## amorphous InGaZnO$_4$, O atom (neighbours Ga at 1.85 Å (which has 4 O), Zn at 2.05 Å (5 O), Zn at 2.12 Å (5 O), In at 2.19 Å (5 O); 3.77 Å from the defect) at interstitial H (charge -1; as H on metal; nearest metals Zn at 1.6 Å, In at 1.9 Å, Zn at 2.6 Å, Ga at 3.0 Å and In at 3.3 Å)
HSE06 on r2SCAN geometries results
remark: such values missed their lab check; a learned potential made the glass; usually not the lowest form at this charge
NQCC C_Q for ¹⁷O: -1.60 MHz
asymmetry η$_Q$ of the quadrupole coupling tensor: 0.83